Computed values

Within PET-OMAD-S (machine-learned potential), substitutional Sb on the Te site (Sb$_{Te}$) (next to 2 Hf and 1 Ta) in hafnium tantalum telluride (HfTaTe$_{4}$) (P2/m, no. 10) (1 of 16 replaced) (remark: doubtful: it includes the strain energy of another functional's geometry) is found to have a substitution energy of 1.01 eV.